Computed values

Q: What does r²SCAN+rVV10 give for amorphous Ge26Ag7Se45Te22 (remark: a learned potential made the glass)?
A: The specific heat capacity in the harmonic approximation at 500 K is 0.273 J/(g K) and the specific heat capacity in the harmonic approximation at 600 K is 0.274 J/(g K).